Relaxed structures from a DFT study of CH2 adsorbed on Si-terminated C54-TiSi2(111) precovered with 10.3 CH3 per nm²

They can include metastable forms and reference structures, such as a clean host or a free molecule. Learned potentials proposed many of the starting structures, and made any amorphous part.

A slab (C14H42Si48Ti24), relaxed in rev-vdW-DF2 with the first 30 atoms held:
128
Lattice="11.8869 0 0 -3.2621 11.4608 0 0 0 22.5" pbc="T T F"
Si 0.07 2.651 6
Si 6.014 2.651 6
Si 2.945 6.471 6
Si 8.889 6.471 6
Si -0.123 10.292 6
Si 5.82 10.292 6
Si 3.042 1.896 6.934
Si 8.986 1.896 6.934
Si -0.026 5.716 6.934
Si 5.917 5.716 6.934
Si 2.849 9.536 6.934
Si 8.792 9.536 6.934
Ti 5.072 0.384 7.256
Ti 11.016 0.384 7.256
Ti 2.004 4.204 7.256
Ti 7.947 4.204 7.256
Ti -1.065 8.024 7.256
Ti 4.879 8.024 7.256
Ti -0.968 3.448 8.19
Ti 4.975 3.448 8.19
Ti 1.907 7.269 8.19
Ti 7.85 7.269 8.19
Ti -1.162 11.089 8.19
Ti 4.782 11.089 8.19
Si 1.062 1.936 8.512
Si 7.005 1.936 8.512
Si 3.937 5.757 8.512
Si 9.88 5.757 8.512
Si 0.868 9.577 8.512
Si 6.812 9.577 8.512
Si 4.025 1.218 9.409
Si 3.769 8.814 9.44
Si 9.944 1.224 9.479
Si 0.948 5.026 9.45
Si 6.935 5.007 9.484
Si -2.168 8.854 9.453
Si 2.937 3.418 9.685
Si 5.79 7.234 9.697
Si -0.162 7.254 9.709
Si 2.698 11.07 9.672
Si 8.657 11.119 9.736
Si 8.936 3.444 9.807
Si 6.007 2.755 10.532
Si -0.234 10.314 10.475
Si 5.683 10.329 10.523
Si 2.804 6.479 10.636
Si -0.014 2.61 10.735
Si 8.754 6.558 10.808
Ti 7.862 1.107 11.018
Ti 2.124 1.134 11.126
Ti 4.889 4.965 11.136
Ti -1.049 5.05 11.055
Ti 1.729 8.79 11.105
Ti 7.681 8.846 11.077
Ti 1.911 4.259 11.789
Ti 4.699 7.98 11.836
Ti -1.155 8.151 11.839
Ti 5.035 0.41 11.866
Ti 10.745 0.373 11.899
Si 3.977 2.713 12.09
Ti 8.077 4.126 12.08
Si 3.719 10.316 12.232
Si -2.359 10.419 12.323
Si 6.718 6.431 12.447
Si 0.642 6.33 12.725
Si 10.734 3.154 12.808
Si 6.103 9.837 13.034
Si 0.024 10.27 12.956
H 1.742 1.628 13.126
Si 6.237 2.554 13.09
Si 9.66 5.976 13.119
Si 8.945 1.742 13.247
C 2.417 2.514 13.293
Si 3.38 5.79 13.268
H 1.757 3.368 13.598
H 2.291 8.134 13.684
H 4.049 8.36 13.736
C 3.229 7.611 13.916
H -1.539 8.478 13.866
H 5.413 0.102 13.994
H 11.239 0.368 13.975
C 3.03 10.872 13.967
C -2.994 11.177 14.018
C 9.633 7.653 14.092
H 8.635 8.099 14.11
H 2.94 2.281 14.233
H 8.178 4.148 14.33
C 6.442 6.571 14.373
H 1.047 0.335 14.482
H 2.722 9.99 14.541
H 3.825 11.392 14.505
C -0.286 3.18 14.551
C 8.912 4.952 14.578
H 5.532 7.14 14.582
H 0.328 2.285 14.697
H 0.342 4.065 14.704
C 0.52 6.559 14.687
H 8.622 10.374 14.717
H 6.295 5.555 14.76
H 4.305 4.064 14.875
H 7.241 7.053 14.943
C -0.008 10.4 14.908
C 5.98 2.45 15.022
C 3.691 4.958 14.978
H 3.284 7.5 15.013
H 0.404 7.615 14.966
C 6.142 9.723 14.969
H 9.714 4.454 15.128
H -0.337 6.011 15.102
H -1.968 7.36 15.114
C 8.97 1.562 15.169
H 4.918 2.251 15.233
H 1.407 6.175 15.204
H 0.095 11.444 15.246
H 8.403 5.635 15.259
H 6.892 8.985 15.281
H 0.831 9.831 15.334
H -0.937 9.992 15.329
H 10.859 3.162 15.357
H 2.724 4.641 15.406
H 5.171 9.394 15.37
H 6.405 10.675 15.439
H 9.985 1.28 15.482
H 6.547 1.644 15.491
H 6.26 3.39 15.522
H 8.297 0.786 15.55
H 8.712 2.502 15.677
H 4.174 5.624 15.707

A slab (C14H42Si48Ti24), relaxed in rev-vdW-DF2 with the first 30 atoms held:
128
Lattice="11.8869 0 0 -3.2621 11.4608 0 0 0 22.5" pbc="T T F"
Si 0.07 2.651 6
Si 6.014 2.651 6
Si 2.945 6.471 6
Si 8.889 6.471 6
Si -0.123 10.292 6
Si 5.82 10.292 6
Si 3.042 1.896 6.934
Si 8.986 1.896 6.934
Si -0.026 5.716 6.934
Si 5.917 5.716 6.934
Si 2.849 9.536 6.934
Si 8.792 9.536 6.934
Ti 5.072 0.384 7.256
Ti 11.016 0.384 7.256
Ti 2.004 4.204 7.256
Ti 7.947 4.204 7.256
Ti -1.065 8.024 7.256
Ti 4.879 8.024 7.256
Ti -0.968 3.448 8.19
Ti 4.975 3.448 8.19
Ti 1.907 7.269 8.19
Ti 7.85 7.269 8.19
Ti -1.162 11.089 8.19
Ti 4.782 11.089 8.19
Si 1.062 1.936 8.512
Si 7.005 1.936 8.512
Si 3.937 5.757 8.512
Si 9.88 5.757 8.512
Si 0.868 9.577 8.512
Si 6.812 9.577 8.512
Si 4.025 1.218 9.409
Si 0.948 5.027 9.45
Si 3.769 8.815 9.44
Si 9.944 1.224 9.479
Si 6.934 5.008 9.484
Si -2.168 8.854 9.453
Si 2.936 3.418 9.685
Si 5.79 7.235 9.697
Si -0.162 7.255 9.71
Si 2.697 11.07 9.672
Si 8.657 11.119 9.736
Si 8.935 3.444 9.807
Si 6.006 2.755 10.532
Si -0.235 10.314 10.475
Si 5.684 10.33 10.523
Si 2.804 6.479 10.633
Si -0.014 2.61 10.736
Si 8.754 6.559 10.809
Ti 7.861 1.108 11.017
Ti 2.124 1.134 11.128
Ti -1.05 5.049 11.055
Ti 4.888 4.966 11.135
Ti 1.729 8.79 11.106
Ti 7.681 8.847 11.077
Ti 1.911 4.259 11.788
Ti 4.699 7.981 11.836
Ti -1.155 8.151 11.839
Ti 5.035 0.411 11.867
Ti 10.744 0.374 11.9
Si 3.976 2.714 12.092
Ti 8.075 4.128 12.079
Si 3.72 10.319 12.231
Si -2.361 10.419 12.326
Si 6.718 6.433 12.443
Si 0.637 6.325 12.728
Si 10.732 3.153 12.809
Si 6.103 9.838 13.034
Si 0.022 10.272 12.957
H 1.745 1.629 13.132
Si 6.236 2.556 13.091
Si 9.661 5.976 13.119
Si 8.942 1.743 13.247
C 2.417 2.518 13.296
Si 3.375 5.796 13.263
H 1.753 3.37 13.597
H 2.279 8.143 13.659
H 4.038 8.366 13.733
C 3.214 7.62 13.905
H -1.534 8.476 13.869
H 5.412 0.103 13.993
H 11.238 0.369 13.977
C 3.029 10.872 13.966
C -2.995 11.179 14.02
C 9.638 7.652 14.095
H 8.64 8.098 14.116
H 2.942 2.29 14.237
H 8.17 4.151 14.323
C 6.438 6.579 14.368
H 1.045 0.337 14.483
H 2.719 9.99 14.539
H 3.823 11.39 14.506
C -0.291 3.18 14.552
C 8.905 4.954 14.573
H 5.525 7.146 14.573
H 0.32 2.283 14.7
H 0.338 4.063 14.706
C 0.52 6.547 14.69
H 8.621 10.376 14.72
H 6.292 5.563 14.758
H 4.366 4.116 14.874
H 7.234 7.065 14.938
C -0.007 10.4 14.909
C 5.979 2.451 15.023
C 3.701 4.972 14.974
H 3.253 7.513 15.002
H 0.414 7.602 14.973
C 6.142 9.722 14.969
H 9.703 4.454 15.127
H -0.341 6.005 15.105
H -1.961 7.356 15.115
C 8.963 1.565 15.169
H 4.912 2.282 15.235
H 1.405 6.151 15.203
H 0.104 11.442 15.249
H 8.394 5.638 15.252
H 6.908 9.001 15.281
H 0.827 9.823 15.332
H -0.94 9.998 15.33
H 10.852 3.164 15.356
H 2.748 4.598 15.387
H 5.178 9.371 15.37
H 6.384 10.679 15.441
H 8.288 0.792 15.55
H 9.977 1.281 15.484
H 6.523 1.626 15.486
H 6.287 3.38 15.527
H 8.706 2.506 15.675
H 4.138 5.658 15.714

A slab (C14H42Si48Ti24), relaxed in rev-vdW-DF2 with the first 30 atoms held:
128
Lattice="11.8869 0 0 -3.2621 11.4608 0 0 0 22.5" pbc="T T F"
Si 0.07 2.651 6
Si 6.014 2.651 6
Si 2.945 6.471 6
Si 8.889 6.471 6
Si -0.123 10.292 6
Si 5.82 10.292 6
Si 3.042 1.896 6.934
Si 8.986 1.896 6.934
Si -0.026 5.716 6.934
Si 5.917 5.716 6.934
Si 2.849 9.536 6.934
Si 8.792 9.536 6.934
Ti 5.072 0.384 7.256
Ti 11.016 0.384 7.256
Ti 2.004 4.204 7.256
Ti 7.947 4.204 7.256
Ti -1.065 8.024 7.256
Ti 4.879 8.024 7.256
Ti -0.968 3.448 8.19
Ti 4.975 3.448 8.19
Ti 1.907 7.269 8.19
Ti 7.85 7.269 8.19
Ti -1.162 11.089 8.19
Ti 4.782 11.089 8.19
Si 1.062 1.936 8.512
Si 7.005 1.936 8.512
Si 3.937 5.757 8.512
Si 9.88 5.757 8.512
Si 0.868 9.577 8.512
Si 6.812 9.577 8.512
Si 9.951 1.223 9.433
Si 3.78 8.838 9.441
Si 4.008 1.228 9.47
Si 0.979 4.983 9.524
Si 6.899 5.011 9.465
Si -2.156 8.803 9.454
Si 8.889 3.448 9.746
Si -0.153 7.207 9.72
Si 5.779 7.244 9.687
Si 2.71 11.103 9.689
Si 8.65 11.065 9.679
Si 2.984 3.433 9.771
Si -0.028 2.655 10.468
Si -0.251 10.346 10.525
Si 5.721 10.335 10.505
Si 5.936 2.636 10.639
Si 2.788 6.537 10.677
Si 8.744 6.475 10.67
Ti 1.948 1.132 11.034
Ti 8.033 1.148 11.042
Ti 4.854 5.094 11.026
Ti 1.732 8.831 11.076
Ti 7.689 8.792 11.09
Ti -1.091 4.895 11.199
Ti 4.724 8.063 11.838
Ti 4.893 0.37 11.855
Ti 10.903 0.374 11.866
Ti 7.79 4.229 11.872
Ti -1.203 8 11.854
Ti 2.132 4.147 12
Si 3.683 10.405 12.201
Si -2.235 10.361 12.254
Si 0.741 6.312 12.636
Si 6.639 6.416 12.644
Si 4.933 3.173 12.71
Si -0.047 2.735 12.791
Si 9.46 2.413 12.868
Si 0.185 9.914 13.02
Si 6.072 10.053 12.976
Si 3.166 1.79 13.215
Si 3.566 5.891 13.32
Si 9.37 5.813 13.355
H 8.396 8.264 13.601
H 2.443 8.239 13.7
H -1.717 8.382 13.75
H 4.199 8.489 13.748
H 5.441 0.399 13.887
H 7.157 3.797 13.936
C 3.388 7.733 13.934
C 9.288 7.692 13.891
C 3.104 11.217 13.889
H 11.376 0.243 13.971
C -2.869 11.037 13.981
C 6.205 3.252 14.144
H 7.164 0.392 14.285
H 1.18 0.177 14.445
H 6.492 2.254 14.488
C 0.53 3.113 14.578
H 1.464 3.696 14.602
C 0.555 6.549 14.565
C 6.481 6.651 14.585
H 8.75 10.204 14.646
H 2.877 10.424 14.617
H 8.751 1.08 14.834
C 9.226 2.066 14.772
H -0.306 7.171 14.825
H 5.596 7.222 14.881
C 6.088 9.986 14.919
H 5.771 3.791 14.995
H 0.399 5.563 15.013
H 1.429 6.993 15.048
H 7.341 7.164 15.021
H 3.459 7.63 15.029
H 9.292 7.632 14.991
C 0.27 9.823 14.951
C 3.216 1.626 15.146
H 0.698 2.182 15.135
H -0.24 3.701 15.087
C 3.655 5.176 15.117
H 6.423 5.665 15.06
H 3.823 4.099 15.159
C 9.559 5.216 15.182
H 0.888 8.963 15.24
H 6.753 9.172 15.235
H 10.179 1.989 15.317
H 8.582 2.774 15.303
H 9.968 4.215 15.3
H 5.087 9.773 15.324
H 4.255 1.413 15.447
H -0.729 9.677 15.391
H 0.718 10.717 15.395
H 6.455 10.915 15.372
H 2.593 0.812 15.535
H 8.542 5.198 15.611
H 2.673 5.375 15.574
H 2.907 2.541 15.663
H 4.407 5.673 15.745
H 10.154 5.911 15.789

A slab (C14H42Si48Ti24), relaxed in rev-vdW-DF2 with the first 30 atoms held:
128
Lattice="11.8869 0 0 -3.2621 11.4608 0 0 0 22.5" pbc="T T F"
Si 0.07 2.651 6
Si 6.014 2.651 6
Si 2.945 6.471 6
Si 8.889 6.471 6
Si -0.123 10.292 6
Si 5.82 10.292 6
Si 3.042 1.896 6.934
Si 8.986 1.896 6.934
Si -0.026 5.716 6.934
Si 5.917 5.716 6.934
Si 2.849 9.536 6.934
Si 8.792 9.536 6.934
Ti 5.072 0.384 7.256
Ti 11.016 0.384 7.256
Ti 2.004 4.204 7.256
Ti 7.947 4.204 7.256
Ti -1.065 8.024 7.256
Ti 4.879 8.024 7.256
Ti -0.968 3.448 8.19
Ti 4.975 3.448 8.19
Ti 1.907 7.269 8.19
Ti 7.85 7.269 8.19
Ti -1.162 11.089 8.19
Ti 4.782 11.089 8.19
Si 1.062 1.936 8.512
Si 7.005 1.936 8.512
Si 3.937 5.757 8.512
Si 9.88 5.757 8.512
Si 0.868 9.577 8.512
Si 6.812 9.577 8.512
Si 3.997 1.216 9.445
Si 9.896 1.257 9.44
Si 6.808 5.011 9.436
Si -2.163 8.736 9.435
Si 0.914 5.026 9.455
Si 3.806 8.827 9.487
Si 8.564 11.234 9.565
Si 2.906 3.443 9.717
Si 8.858 3.474 9.693
Si 2.739 11.09 9.685
Si -0.107 7.278 9.763
Si 5.789 7.261 9.758
Si 8.659 6.357 10.394
Si 5.898 2.706 10.515
Si 2.853 6.394 10.536
Si -0.017 2.723 10.654
Si -0.015 10.368 10.713
Si 5.789 10.392 10.717
Ti 1.991 1.166 11.037
Ti 7.897 1.213 11.074
Ti -1.056 5.045 11.056
Ti 4.938 5.007 11.204
Ti 7.659 8.645 11.185
Ti 1.824 8.627 11.287
Si -2.284 10.205 11.433
Ti 5.004 0.431 11.868
Ti 10.944 0.428 11.912
Ti 1.867 4.179 11.926
Ti 7.813 4.21 11.855
Ti -0.993 8.108 11.966
Ti 4.883 8.099 11.965
Si 3.675 10.353 11.969
Si 3.889 2.706 12.313
Si 9.859 2.761 12.277
Si 8.966 6.561 12.609
Si 0.618 6.253 12.856
Si 6.572 6.311 12.944
Si 6.264 2.471 13.016
Si 3.102 6.368 12.983
H 1.951 0.521 13.12
Si 0.25 2.577 13.348
H -2.923 11.31 13.524
H 3.913 0.672 13.58
C 0.973 0.773 13.597
Si 6.706 9.563 13.599
Si 0.914 9.439 13.722
H 8.586 0.247 13.925
H 10.237 0.844 13.891
C 9.154 3.548 13.945
H 8.169 4.081 13.918
H -1.641 8.333 13.897
H 4.214 8.345 13.858
C 3.195 3.195 14.068
H 2.337 3.911 14.103
C 6.359 11.414 14.138
H -1.491 10.069 14.232
C 0.982 11.29 14.234
C 4.995 9 14.325
C -0.937 9.13 14.254
H 9.861 4.269 14.36
H 5.247 0.044 14.62
H 2.865 2.295 14.606
H 3.994 3.672 14.641
H 4.449 9.907 14.611
H 1.211 0.787 14.676
H 8.99 2.728 14.659
H -0.979 5.856 14.724
C 0.086 6.135 14.724
C 3.432 6.144 14.886
C 6.683 6.07 14.876
C 6.367 2.28 14.951
H 4.291 5.479 15.003
H 8.378 8.161 14.973
H 6.246 5.091 15.117
C 7.845 9.112 15.077
H 0.286 11.405 15.082
H 6.995 1.405 15.189
H 0.647 5.348 15.242
H 7.734 6.043 15.201
H 5.251 8.457 15.247
H 8.588 9.905 15.234
H 6.487 11.335 15.233
C -0.061 2.782 15.261
H 0.177 7.051 15.311
H -0.838 8.84 15.312
H 5.374 2.108 15.388
H 6.815 3.154 15.442
H 2.576 5.692 15.402
H 3.682 7.081 15.388
C 1.784 8.942 15.359
H 2.769 9.413 15.439
H 6.164 6.82 15.485
H 11.252 1.917 15.634
H -0.58 3.691 15.571
H 1.899 7.877 15.551
H 0.919 2.769 15.768
H 7.229 9.064 15.99
H 1.16 9.368 16.164

A slab (C15H44Si48Ti24), relaxed in rev-vdW-DF2 with the first 30 atoms held:
131
Lattice="11.8869 0 0 -3.2621 11.4608 0 0 0 22.5" pbc="T T F"
Si 0.07 2.651 6
Si 6.014 2.651 6
Si 2.945 6.471 6
Si 8.889 6.471 6
Si -0.123 10.292 6
Si 5.82 10.292 6
Si 3.042 1.896 6.934
Si 8.986 1.896 6.934
Si -0.026 5.716 6.934
Si 5.917 5.716 6.934
Si 2.849 9.536 6.934
Si 8.792 9.536 6.934
Ti 5.072 0.384 7.256
Ti 11.016 0.384 7.256
Ti 2.004 4.204 7.256
Ti 7.947 4.204 7.256
Ti -1.065 8.024 7.256
Ti 4.879 8.024 7.256
Ti -0.968 3.448 8.19
Ti 4.975 3.448 8.19
Ti 1.907 7.269 8.19
Ti 7.85 7.269 8.19
Ti -1.162 11.089 8.19
Ti 4.782 11.089 8.19
Si 1.062 1.936 8.512
Si 7.005 1.936 8.512
Si 3.937 5.757 8.512
Si 9.88 5.757 8.512
Si 0.868 9.577 8.512
Si 6.812 9.577 8.512
Si 9.93 1.237 9.439
Si 0.942 5.038 9.447
Si 6.867 5.037 9.449
Si 3.796 8.833 9.447
Si 3.991 1.233 9.459
Si -2.135 8.828 9.45
Si 8.84 3.48 9.639
Si 2.962 3.469 9.744
Si -0.161 7.245 9.709
Si 5.805 7.257 9.721
Si 2.722 11.094 9.704
Si 8.644 11.084 9.714
Si 0.036 2.703 10.515
Si 5.883 2.654 10.507
Si -0.213 10.378 10.512
Si 2.829 6.516 10.64
Si 5.705 10.402 10.6
Si 8.787 6.506 10.906
Ti 7.721 8.833 11.011
Ti 7.925 1.226 11.095
Ti 1.771 8.847 11.061
Ti 2.045 1.192 11.17
Ti 4.925 4.929 11.248
Ti -1.004 4.967 11.199
Ti 7.814 4.22 11.801
Ti 4.991 0.442 11.878
Ti 10.896 0.36 11.947
Ti 1.929 4.241 11.903
Ti 4.671 7.951 11.87
Ti -1.127 8.052 11.896
Si 9.886 2.716 11.994
Si 0.899 6.552 12.212
Si -2.224 10.343 12.267
Si 3.732 10.34 12.263
Si 6.76 6.539 12.428
Si 3.646 2.458 12.892
Si 0.273 2.554 12.991
Si 6.08 2.752 12.988
Si 6.22 9.631 13.001
Si 0.176 10.133 12.982
H 8.082 1.071 13.121
C 9.155 1.39 13.242
H 9.658 0.409 13.516
C 1.848 5.599 13.626
Si 3.769 5.761 13.577
H 8.912 7.997 13.588
H 1.439 4.562 13.825
H 4.292 8.442 13.815
Si -1.452 5.88 13.909
H 5.57 0.188 14.029
H 8.268 4.392 13.983
H 2.564 8.033 13.958
C -2.822 10.913 14.037
C 3.186 10.954 14.031
H 11.418 0.077 14.135
C 3.574 7.635 14.107
H -1.279 8.379 14.055
H 9.153 1.974 14.17
C -2.113 7.65 14.173
C 6.819 6.573 14.366
H 1.237 0.034 14.512
H 7.241 0.033 14.565
C 9.138 4.672 14.611
H 1.616 6.102 14.563
H 8.868 10.011 14.63
H 2.875 10.094 14.637
H 6.646 5.559 14.736
H 6 7.201 14.731
H 2.629 1.276 14.784
C 3.213 2.205 14.765
H 7.736 6.946 14.818
C -0.004 2.48 14.919
C 6.53 2.615 14.89
H 9.672 3.746 14.851
C 6.227 9.78 14.945
C 0.263 10.021 14.932
H 7.565 2.281 15.023
H 10.892 2.067 15.161
H 2.604 3.004 15.2
H 3.762 7.56 15.191
H 9.524 7.758 15.241
H 0.891 9.158 15.209
C 4.181 5.119 15.348
H 6.364 10.813 15.297
H 0.74 1.841 15.403
H 5.895 1.91 15.441
H 4.08 2.051 15.416
H 0.066 3.474 15.371
H 6.456 3.599 15.368
H 4.59 4.113 15.402
H 7.049 9.178 15.358
H 5.289 9.403 15.377
H -0.727 9.87 15.384
H 0.706 10.922 15.377
H 8.708 5.06 15.549
C -0.409 6.016 15.543
H 0.145 6.967 15.58
H 0.28 5.208 15.81
H 3.233 5.123 15.911
H 4.87 5.798 15.863
H -1.173 6.061 16.338

A slab (C15H44Si48Ti24), relaxed in rev-vdW-DF2 with the first 30 atoms held:
131
Lattice="11.8869 0 0 -3.2621 11.4608 0 0 0 22.5" pbc="T T F"
Si 0.07 2.651 6
Si 6.014 2.651 6
Si 2.945 6.471 6
Si 8.889 6.471 6
Si -0.123 10.292 6
Si 5.82 10.292 6
Si 3.042 1.896 6.934
Si 8.986 1.896 6.934
Si -0.026 5.716 6.934
Si 5.917 5.716 6.934
Si 2.849 9.536 6.934
Si 8.792 9.536 6.934
Ti 5.072 0.384 7.256
Ti 11.016 0.384 7.256
Ti 2.004 4.204 7.256
Ti 7.947 4.204 7.256
Ti -1.065 8.024 7.256
Ti 4.879 8.024 7.256
Ti -0.968 3.448 8.19
Ti 4.975 3.448 8.19
Ti 1.907 7.269 8.19
Ti 7.85 7.269 8.19
Ti -1.162 11.089 8.19
Ti 4.782 11.089 8.19
Si 1.062 1.936 8.512
Si 7.005 1.936 8.512
Si 3.937 5.757 8.512
Si 9.88 5.757 8.512
Si 0.868 9.577 8.512
Si 6.812 9.577 8.512
Si 9.931 1.237 9.439
Si 0.942 5.038 9.447
Si 6.867 5.037 9.448
Si 3.796 8.832 9.447
Si 3.991 1.233 9.459
Si -2.134 8.828 9.451
Si 8.84 3.48 9.638
Si 2.963 3.469 9.744
Si -0.16 7.245 9.71
Si 5.805 7.257 9.72
Si 2.722 11.094 9.703
Si 8.644 11.084 9.714
Si 0.037 2.703 10.516
Si 5.883 2.654 10.507
Si -0.213 10.377 10.512
Si 2.83 6.516 10.64
Si 5.706 10.402 10.599
Si 8.79 6.506 10.907
Ti 7.721 8.833 11.011
Ti 7.926 1.225 11.095
Ti 1.771 8.847 11.062
Ti 2.046 1.191 11.17
Ti 4.927 4.929 11.248
Ti -1.002 4.966 11.202
Ti 7.813 4.219 11.8
Ti 4.992 0.443 11.878
Ti 10.896 0.36 11.947
Ti 1.93 4.239 11.903
Ti 4.672 7.951 11.87
Ti -1.126 8.052 11.896
Si 9.888 2.716 11.992
Si 0.901 6.551 12.213
Si -2.225 10.342 12.269
Si 3.732 10.34 12.263
Si 6.764 6.541 12.424
Si 3.647 2.457 12.893
Si 0.273 2.553 12.992
Si 6.079 2.753 12.989
Si 6.219 9.634 13.001
Si 0.175 10.136 12.983
H 8.083 1.072 13.12
C 9.154 1.392 13.24
H 9.659 0.413 13.517
C 1.854 5.597 13.626
Si 3.774 5.761 13.575
H 8.941 7.999 13.58
H 1.446 4.559 13.825
H 4.292 8.445 13.813
Si -1.443 5.871 13.913
H 5.57 0.189 14.028
H 8.273 4.39 13.984
H 2.566 8.03 13.964
C -2.822 10.909 14.04
C 3.186 10.955 14.031
H 11.415 0.069 14.139
C 3.578 7.635 14.108
H -1.25 8.363 14.065
H 9.153 1.979 14.167
C -2.093 7.645 14.176
C 6.829 6.58 14.361
H 1.235 0.032 14.515
H 7.241 0.033 14.565
C 9.141 4.669 14.614
H 1.622 6.1 14.564
H 8.872 10.005 14.631
H 2.875 10.095 14.637
H 6.664 5.566 14.737
H 6.008 7.205 14.727
H 2.625 1.278 14.783
C 3.212 2.206 14.764
H 7.745 6.962 14.807
C -0.007 2.473 14.919
C 6.53 2.615 14.891
H 9.671 3.742 14.859
C 6.225 9.782 14.944
C 0.263 10.026 14.932
H 7.563 2.274 15.024
H 10.893 2.051 15.159
H 2.606 3.007 15.2
H 3.771 7.559 15.191
H 9.531 7.756 15.24
H 0.891 9.163 15.21
C 4.191 5.119 15.344
H 6.354 10.817 15.296
H 0.741 1.84 15.404
H 5.89 1.916 15.443
H 4.079 2.048 15.416
H 0.053 3.467 15.373
H 6.464 3.601 15.367
H 4.591 4.109 15.396
H 7.051 9.186 15.358
H 5.289 9.4 15.376
H -0.727 9.876 15.384
H 0.706 10.928 15.376
H 8.71 5.063 15.55
C -0.398 6.002 15.546
H 0.153 6.954 15.588
H 0.294 5.196 15.811
H 3.246 5.132 15.913
H 4.889 5.792 15.855
H -1.162 6.041 16.343

A slab (C15H44Si48Ti24), relaxed in rev-vdW-DF2 with the first 30 atoms held:
131
Lattice="11.8869 0 0 -3.2621 11.4608 0 0 0 22.5" pbc="T T F"
Si 0.07 2.651 6
Si 6.014 2.651 6
Si 2.945 6.471 6
Si 8.889 6.471 6
Si -0.123 10.292 6
Si 5.82 10.292 6
Si 3.042 1.896 6.934
Si 8.986 1.896 6.934
Si -0.026 5.716 6.934
Si 5.917 5.716 6.934
Si 2.849 9.536 6.934
Si 8.792 9.536 6.934
Ti 5.072 0.384 7.256
Ti 11.016 0.384 7.256
Ti 2.004 4.204 7.256
Ti 7.947 4.204 7.256
Ti -1.065 8.024 7.256
Ti 4.879 8.024 7.256
Ti -0.968 3.448 8.19
Ti 4.975 3.448 8.19
Ti 1.907 7.269 8.19
Ti 7.85 7.269 8.19
Ti -1.162 11.089 8.19
Ti 4.782 11.089 8.19
Si 1.062 1.936 8.512
Si 7.005 1.936 8.512
Si 3.937 5.757 8.512
Si 9.88 5.757 8.512
Si 0.868 9.577 8.512
Si 6.812 9.577 8.512
Si 4.031 1.193 9.427
Si 0.897 5.044 9.447
Si 6.861 5.05 9.449
Si 3.84 8.84 9.403
Si 9.979 1.171 9.452
Si -2.16 8.859 9.492
Si 2.891 3.442 9.653
Si 8.842 3.426 9.66
Si -0.162 7.294 9.743
Si 5.814 7.283 9.728
Si 2.719 11.062 9.658
Si -3.128 11.09 9.859
Si 5.781 10.323 10.549
Si 8.774 6.494 10.551
Si 2.855 6.557 10.604
Si -0.264 10.277 10.637
Si -0.078 2.63 10.67
Si 5.898 2.747 10.745
Ti 1.86 8.852 10.947
Ti 7.876 1.098 11.024
Ti 2.054 1.19 11.085
Ti 4.87 5.082 11.114
Ti -1.042 4.972 11.202
Ti 7.737 8.772 11.235
Ti 4.945 0.402 11.831
Ti 1.84 4.255 11.818
Ti 7.85 4.292 11.808
Ti 4.731 8.005 11.886
Ti -1.228 8.09 11.934
Ti 10.842 0.296 11.976
Si 9.711 2.553 12.144
Si 3.799 10.361 12.069
Si 3.885 2.749 12.163
Si 0.94 6.696 12.263
Si 6.72 6.467 12.753
H 1.683 9.043 12.85
C 2.061 10.12 12.967
Si 9.215 6.179 13.054
H -0.887 4.233 13.229
C 0.22 4.327 13.203
Si 6.056 9.946 13.156
Si -0.426 10.541 13.161
H 0.611 3.278 13.273
Si 3.311 5.886 13.257
Si 9.047 9.788 13.317
Si 1.06 0.656 13.398
Si 7.225 1.551 13.387
H 6.395 3.959 13.443
H 4.198 8.405 13.84
H 4.792 1.039 13.913
C 10.18 1.949 13.928
C 4.319 2.057 13.898
H 8.138 3.837 13.934
H 10.452 0.857 14.015
C 7.138 3.349 14.017
C 0.23 7.331 13.962
H -0.732 7.912 13.957
H 2.275 10.109 14.044
H 0.498 4.856 14.12
C 3.577 7.549 14.198
H 3.356 1.9 14.398
H 10.967 2.517 14.429
H 0.937 8.008 14.445
H 4.943 2.695 14.529
H 2.624 8.005 14.475
H 9.283 2.012 14.563
H 0.025 6.509 14.655
C 6.45 6.515 14.687
H 2.639 3.879 14.753
C 3.087 4.869 14.895
C 9.541 5.736 14.939
H -1.434 5.128 15.009
H 5.841 5.65 14.986
H 5.934 7.419 15.007
C 7.013 0.729 15.115
H 6.86 3.483 15.073
H 4.069 7.236 15.126
C 8.956 9.205 15.149
C 5.943 9.956 15.086
C 0.07 10.477 15.059
H 3.535 11.118 15.122
C 1.061 1.316 15.211
H 0.949 2.41 15.249
H 7.382 6.463 15.255
H 8.254 8.373 15.258
H 0.629 9.571 15.321
H 0.709 11.334 15.31
H 4.045 4.726 15.422
H 8.731 5.134 15.369
H 4.913 9.771 15.416
H -1.945 8.832 15.457
H 6.569 9.175 15.522
H 6.273 10.916 15.506
H 6.196 1.251 15.636
H 2.426 5.456 15.557
H 9.68 6.621 15.574
H 7.92 0.89 15.717
H 1.988 1.064 15.738
H -0.812 10.512 15.707
H 0.225 0.878 15.778
H 8.669 10.005 15.848
